GaN, Pt atom occupying a Ga lattice site (Pt_Ga), charge +1, spin 1, about Cs symmetry, nucleus: Pt with 4 N at 1.99 to 2.11 Å, part of the defect and with the most spin | PBEsol on HSE06 geometries (remark: transition-metal guests' couplings missed their lab check; the ground state is unsure; the orbital term is left out, and may be large) | axial ¹⁹⁵Pt hyperfine coupling b (A∥ = a + 2b): -145 MHz
tetragonal SrTiO3 (#140), Pt atom occupying a Ti lattice site (Pt_Ti), charge -1, spin 1/2, about C1 symmetry, nucleus: Pt with 6 O at 2.00 to 2.17 Å, part of the defect and with the most spin | PBEsol on HSE06 geometries (remark: transition-metal guests' couplings missed their lab check; some of the distortion may be the host's own; the orbital term is left out, and may be large) | axial ¹⁹⁵Pt hyperfine coupling b (A∥ = a + 2b): 224 MHz
cubic diamond (C), substitutional Pt impurity (Pt_C), charge -2, spin 1, about C3v symmetry, nucleus: Pt with 7 C at 1.89 to 2.52 Å, part of the defect and with the most spin | hybrid DFT (HSE06) (remark: transition-metal guests' couplings missed their lab check; the ground state is unsure; the orbital term is left out, and may be large) | axial ¹⁹⁵Pt hyperfine coupling b (A∥ = a + 2b): -232 MHz
alpha-Al2O3 (R-3c), Pt on Al's site, charge -2, spin 1/2, about C1 symmetry, nucleus: Pt with 3 O at 2.01 to 2.12 Å, part of the defect and with the most spin | PBEsol on HSE06 geometries (remark: transition-metal guests' couplings missed their lab check; this charge is never the stable one; the orbital term is left out, and may be large) | axial ¹⁹⁵Pt hyperfine coupling b (A∥ = a + 2b): -267 MHz
GaP, Pt atom occupying a Ga lattice site (Pt_Ga), charge +1, spin 1, about Cs symmetry, nucleus: Pt with 4 P at 2.31 to 2.34 Å, part of the defect and with the most spin | PBEsol on HSE06 geometries (remark: transition-metal guests' couplings missed their lab check; the ground state is unsure; the orbital term is left out, and may be large) | axial ¹⁹⁵Pt hyperfine coupling b (A∥ = a + 2b): -91.6 MHz
HfZrO4 (#7), Pt atom occupying a Hf lattice site (Pt_Hf), polar orthorhombic phase, Hf and Zr in alternate (001) planes, charge -3, spin 1/2, about C1 symmetry, nucleus: Pt with 3 O at 2.00 to 2.26 Å, 1 Zr at 2.77 Å and 1 Hf at 2.94 Å, part of the defect and with the most spin | hybrid DFT (HSE06) (remark: transition-metal guests' couplings missed their lab check; this charge is never the stable one; the orbital term is left out, and may be large) | axial ¹⁹⁵Pt hyperfine coupling b (A∥ = a + 2b): -215 MHz